Computed values

| crystal | symmetry | system | theory | calculated energy gap [eV] |
|---|---|---|---|---|
| ordered Mg0.5Cd0.25Zn0.25S | I-42m, No. 121 | +1.2% biaxial strain in the (001) plane | HSE06@PBE | 3.21 |
| ordered LiTa0.5Nb0.5O3 | Pmm2, No. 25 | - | LDA | 1.68 |